{"formula": "Ni6Cd2HgPb3", "sg": "P-6m2, #187", "xc": "PBE", "near-Fermi-level density of states (DOS, window half-width ≈ 0.4 eV) [states/eV per atom]": 0.575, "mixing enthalpy with respect to P-6m2 Ni2CdPb and P-6m2 Ni2HgPb [meV atom⁻¹]": 1.381}
{"formula": "ordered Ta0.25Nb0.75N", "sg": "P-6m2, #187", "case": "Hf-for-Ta substitution, 1 in 4", "xc": "PBE", "remark": "doubtful", "near-Fermi-level density of states (DOS, window half-width ≈ 0.4 eV) [states/eV per atom]": 0.186}
{"formula": "Pt2Ni2GeSi3", "sg": "Pm", "case": "neutral Si vacancy (next to 4 Ni, 2 Pt and 2 Si), 32-atom cell", "xc": "PBEsol", "near-Fermi-level density of states (DOS, window half-width ≈ 0.4 eV) [states/eV per atom]": 0.269}
{"formula": "Ba2LiOsO6", "sg": "Fm-3m", "case": "Sr substituting for Ba, 25% Sr", "xc": "PBEsol", "remark": "doubtful", "near-Fermi-level density of states (DOS, window half-width ≈ 0.4 eV) [states/eV per atom]": 0.391}
{"formula": "ordered Sn0.125Ge0.875", "sg": "Pmm2, #25", "case": "Sb-for-Sn substitution, 1 in 4", "xc": "GFN1-xTB (tight binding)", "near-Fermi-level density of states (DOS, window half-width ≈ 0.4 eV) [states/eV per atom]": 0.149}
{"formula": "ordered Hf0.5Ti0.5N", "sg": "P4/nmm, #129", "case": "C-for-N substitution (next to 5 Hf and 1 Ti), 25% C", "xc": "revPBE+SOC", "near-Fermi-level density of states (DOS, window half-width ≈ 0.4 eV) [states/eV per atom]": 0.351}
{"formula": "MnTiP2", "sg": "P-3m1", "xc": "r²SCAN", "near-Fermi-level density of states (DOS, window half-width ≈ 0.4 eV) [states/eV per atom]": 0.464, "spin polarization near the Fermi level [%]": 4.47, "maximum spin magnetic moment on a single atom [μB]": 3.540}
{"formula": "HfVB4", "sg": "Immm", "xc": "AM05", "near-Fermi-level density of states (DOS, window half-width ≈ 0.4 eV) [states/eV per atom]": 0.350}
{"formula": "TiIrO4", "sg": "Cmmm, #65", "case": "neutral O vacancy (next to 1 Ir and 2 Ti), 24-atom cell", "xc": "r2SCAN+rVV10", "near-Fermi-level density of states (DOS, window half-width ≈ 0.4 eV) [states/eV per atom]": 0.408}
{"formula": "Hf2Zr3Al", "sg": "R32, #155", "xc": "PBEsol", "near-Fermi-level density of states (DOS, window half-width ≈ 0.4 eV) [states/eV per atom]": 0.923}
{"formula": "Ge3Si2C3", "sg": "P3m1", "case": "neutral C vacancy (site 1 of 3), 32-atom cell", "xc": "GFN1-xTB (tight binding)", "near-Fermi-level density of states (DOS, window half-width ≈ 0.4 eV) [states/eV per atom]": 0.170}
{"formula": "Ta3WMo2", "sg": "Amm2, #38", "xc": "r2SCAN+SOC", "near-Fermi-level density of states (DOS, window half-width ≈ 0.4 eV) [states/eV per atom]": 0.670}
{"formula": "Al3As3N8", "sg": "Pm", "case": "neutral H interstitial, 28-atom cell", "xc": "PBE+D3(BJ)", "near-Fermi-level density of states (DOS, window half-width ≈ 0.4 eV) [states/eV per atom]": 0.081}
{"formula": "Zr4Ni2N", "sg": "Fd-3m, #227", "case": "Sn-for-Zr substitution (6-fold site), 1 in 16", "xc": "r²SCAN", "near-Fermi-level density of states (DOS, window half-width ≈ 0.4 eV) [states/eV per atom]": 0.822}
{"formula": "δ-HfN", "xc": "revTPSS", "near-Fermi-level density of states (DOS, window half-width ≈ 0.4 eV) [states/eV per atom]": 0.305}
{"formula": "MoSi5C6", "sg": "Cm", "case": "B substituting for C (site 6 of 6), 1 in 18", "xc": "GFN1-xTB (tight binding)", "near-Fermi-level density of states (DOS, window half-width ≈ 0.4 eV) [states/eV per atom]": 0.242}
{"formula": "cubic Nb3Sn", "case": "Pb-for-Sn substitution, 1 in 8", "xc": "r2SCAN+rVV10", "remark": "doubtful", "near-Fermi-level density of states (DOS, window half-width ≈ 0.4 eV) [states/eV per atom]": 0.995}
{"formula": "Ge2SiC", "sg": "P-4m2", "case": "Sb substituting for Si, 1 in 8", "xc": "GFN1-xTB (tight binding)", "near-Fermi-level density of states (DOS, window half-width ≈ 0.4 eV) [states/eV per atom]": 0.161}
{"formula": "Ti8C5", "sg": "R-3m", "case": "F substituting for C (site 3 of 3), 1 in 10", "xc": "PBEsol", "near-Fermi-level density of states (DOS, window half-width ≈ 0.4 eV) [states/eV per atom]": 0.508}
{"formula": "ordered Hf0.5Zr0.5C", "sg": "R-3m, #166", "case": "neutral Hf on the Zr site, 28-atom cell", "xc": "WC", "near-Fermi-level density of states (DOS, window half-width ≈ 0.4 eV) [states/eV per atom]": 0.156}
{"formula": "Hf2Te3S3", "case": "neutral Hf vacancy (site 1 of 2) in a sheet, 32-atom cell", "xc": "r²SCAN", "near-Fermi-level density of states (DOS, window half-width ≈ 0.4 eV) [states/eV per atom]": 0.122}
{"formula": "rutile VO2", "case": "Fe-for-vanadium substitution, under +1.6% of biaxial strain in the (001) plane, 1 in 8", "xc": "PBEsol", "remark": "doubtful", "near-Fermi-level density of states (DOS, window half-width ≈ 0.4 eV) [states/eV per atom]": 0.516, "spin polarization near the Fermi level [%]": 55.19, "net spin magnetisation per cell [μB]": 3.89, "maximum spin magnetic moment on a single atom [μB]": 0.809}
{"formula": "YSc4N5", "sg": "I4/mmm, #139", "case": "Zr-for-Y substitution, 1 in 5", "xc": "r²SCAN", "near-Fermi-level density of states (DOS, window half-width ≈ 0.4 eV) [states/eV per atom]": 0.072}
{"formula": "Mg3As2P4", "sg": "P-43m", "xc": "PBEsol", "near-Fermi-level density of states (DOS, window half-width ≈ 0.4 eV) [states/eV per atom]": 0.284}